amorphous indium gallium zinc oxide (In:Ga:Zn = 1:3:2 in atomic ratio) with interstitial hydrogen, independent structural model 3 with 168 atoms by HISS + transition-state theory with r2SCAN prefactors (remark: a learned potential made the glass; the activation energy is too high, to judge by measurements) -> log10 of the diffusivity's Arrhenius prefactor in cm²/s (charge +1, 100 to 400 °C) -2.0